Computed values

r2SCAN+rVV10 predicts that Bi9Te (No. 51) has a volume per atom of 35 Å³/atom.

r2SCAN+rVV10 gives Ga4As4H4IBr3 (No. 6) a volume per atom of 23 Å³/atom.